According to r2SCAN meta-GGA, tetragonal MgRuGe in I4mm has a theoretical band-gap energy of 0.00 eV. At the r2SCAN meta-GGA level, monoclinic Sc4Ir2In5 in P2/m shows a mean Bader charge on scandium atoms of 1.52 e, a mean Bader charge on iridium atoms of -1.83 e and a mean Bader charge on indium atoms of -0.49 e.